{"compound": "interstitial H near the interface of SiO2 on Si(001) under 1.5% biaxial compression", "system": "depth 8.3 Å in Si (interface 1), bonded to 2 Si in charge state +1 and to 1 Si in charge state -1", "method": "HISS", "remark": "one site in one model; the same calculation in HSE06 missed its lab check", "trap energy ET − EV for the +1/-1 transition, referenced to the Si valence band [eV]": 0.94}
{"compound": "Si dangling bond (backed by three Si) near the interface of HfO2/nitrided SiO2 on Si(001)", "system": "interface 1 (SiO₂ on the upper Si(001) face), 1.1 Å into the Si", "method": "hybrid DFT (HSE06)", "remark": "one site in one model; this method failed its lab check", "trap energy ET − EV for the 0/-1 transition, referenced to the Si valence band [eV]": 0.72, "separation of the Si conduction-band bottom from the 0/-1 charge-state transition level, E_CBM − ε [eV]": 0.40, "(0/-1) charge transition level above the a-SiO₂ VBM [eV]": 4.48, "Ec − E(0/-1), amorphous SiO₂ [eV]": 2.99, "(0/-1) charge transition level above the a-HfO₂ VBM [eV]": 3.79, "Ec − E(0/-1), amorphous HfO₂ [eV]": 1.77}
{"compound": "interstitial H near the interface of Si4O5N2 on Si(001)", "system": "2.4 Å into the Si from interface 1, bonded to 2 Si at charge +1, bonded to 1 Si at charge -1", "method": "DFT (r2SCAN)", "remark": "one site in one model; a metastable level in HSE06; its depth differs with its charge; the same calculation in HSE06 missed its lab check", "trap energy ET − EV for the +1/0 transition, referenced to the Si valence band [eV]": 0.72, "trap energy ET − EV for the 0/-1 transition, referenced to the Si valence band [eV]": 0.48}
{"compound": "near-interface N vacancy in Si₃N₄/Si(111)", "system": "1.2 Å from interface 2 in a-Si₃N₄, coordinated by 3 Si", "method": "HISS", "remark": "one site in one model; the same calculation in HSE06 missed its lab check", "trap energy ET − EV for the +1/0 transition, referenced to the Si valence band [eV]": 0.74, "trap energy ET − EV for the 0/-1 transition, referenced to the Si valence band [eV]": 1.30}
{"compound": "Si vacancy near the HfO₂/Si(001) interface", "system": "at a depth of 3.1 Å in the Si from interface 1, between its upper (001) surface and HfO₂, site bound to 4 Si", "method": "TASK", "remark": "one site in one model; includes a wider rearrangement of the stack; the carrier is trapped on other atoms nearby; not converged with the cell's size; the same calculation in HSE06 missed its lab check", "trap energy ET − EV for the +2/+1 transition, referenced to the Si valence band [eV]": 0.49}